DFT results

1. As3 K1 O6 [I-4, No. 82]: HSE magnetic moment 0.00 μB per atom
2. La1 N3 Zn3 [P63/mmc, No. 194]: r²SCAN magnetic moment 0.00 μB per atom